Calculated properties

[SevenNet-0 (machine-learned potential)] MgLaNO [Pmc21]: arithmetic mean of the Voigt and Reuss shear moduli = 24.06 GPa, modulus of elasticity (Hill average) = 65.67 GPa, ν_VRH = 0.365, speed of sound (longitudinal, polycrystalline) = 4.854 km/s, S-wave velocity of the polycrystalline material = 2.241 km/s, elastic Debye temperature θD = 293.8 K
[PET-OMat-S (machine-learned potential)] SnCdAg2S2Se2 [Fmm2]: arithmetic mean of the Voigt and Reuss shear moduli = 14.93 GPa, modulus of elasticity (Hill average) = 40.45 GPa, ν_VRH = 0.354, speed of sound (longitudinal, polycrystalline) = 3.585 km/s, S-wave velocity of the polycrystalline material = 1.703 km/s, elastic Debye temperature θD = 190.2 K
[PBEsol] YBa2AsO6 [Fm-3m]: arithmetic mean of the Voigt and Reuss shear moduli = 89.57 GPa, modulus of elasticity (Hill average) = 224.3 GPa, c11 = 281.9 GPa, c12 = 85.21 GPa, c44 = 84.14 GPa
[MACE-MPA-0 (machine-learned potential)] MgCdAl4O8 [F-43m]: arithmetic mean of the Voigt and Reuss shear moduli = 74.37 GPa, modulus of elasticity (Hill average) = 195.4 GPa, largest normal-mode wavenumber at the simulation cell's Brillouin-zone center = 790.8 cm^-1, mixing enthalpy with respect to Fd-3m CdAl2O4 and Fd-3m MgAl2O4 = 19.06 meV atom⁻¹, ν_VRH = 0.314, speed of sound (longitudinal, polycrystalline) = 7.991 km/s
[PET-MAD-S 1.6 (machine-learned potential)] ordered Cd0.8Mg0.2S0.8Te0.2 [I-4m2]: arithmetic mean of the Voigt and Reuss shear moduli = 16.58 GPa, modulus of elasticity (Hill average) = 45.13 GPa, c11 = 82.85 GPa, c12 = 34.10 GPa, c13 = 48.29 GPa, c33 = 62.03 GPa
[SevenNet-l3i5 (machine-learned potential)] Y3SeS2F3 [R32]: arithmetic mean of the Voigt and Reuss shear moduli = 42.74 GPa, modulus of elasticity (Hill average) = 111.9 GPa, largest normal-mode wavenumber at the simulation cell's Brillouin-zone center = 352.5 cm^-1, mixing enthalpy with respect to P-6m2 YSeF and P-6m2 YSF = 7.244 meV atom⁻¹, ν_VRH = 0.309, speed of sound (longitudinal, polycrystalline) = 5.595 km/s
[MACE-MPA-0 (machine-learned potential)] TaHf3P [Pm-3m]: arithmetic mean of the Voigt and Reuss shear moduli = 31.67 GPa, modulus of elasticity (Hill average) = 88.53 GPa, c11 = 284.2 GPa, c12 = 74.34 GPa, c44 = 9.86 GPa, ν_VRH = 0.398
[PET-OMat-S (machine-learned potential)] AlGaY3N5 [R3m]: arithmetic mean of the Voigt and Reuss shear moduli = 34.61 GPa, modulus of elasticity (Hill average) = 94.67 GPa, c11 = 180.8 GPa, c12 = 83.35 GPa, c13 = 75.64 GPa, c33 = 249.7 GPa